Calculated properties

crystal & space group & functional & result \\
\hline
lithium hexafluorophosphate & P2₁/c & r2SCAN, of the electrons alone, at long wavelengths & double refraction 0.001; index of refraction (n) 1.362 \\
antimony selenobromide & Pnma & a calculation of effective masses (r2SCAN on HSE06's structure, without spin-orbit coupling) & m_h* along the lightest direction 1.64 m0; hole effective mass in the heaviest direction 5.16 m0; separation ΔE between the top valence band and the next lower band at the hole band edge 0.20 eV; smallest splitting between the lowest and next conduction bands near the conduction band minimum 0.00 eV; smallest energy separation to the next band among states near the valence band maximum 0.00 eV; mean m* of the heavier charge carrier (r²SCAN) 2.80 m0 \\
LiCuAs & F4̄3m & r2SCAN & ΔE_f -0.34 eV/atom \\
SiPCl & P3̄m1 & HSE06 & calculated E_g^dir 3.38 eV \\